First-principles data

Within PBEsol, Mg$_{2}$CdZn$_{3}$S$_{6}$ [P31m, trigonal] is found to have an average electron effective mass of 0.19 m_0.